Within GFN1-xTB (tight binding), SnSi6Ge7 in R3m (remark: doubtful: the gap is so narrow that the bands may be crossed or inverted) is found to have a calculated smallest direct gap of 0.719 eV.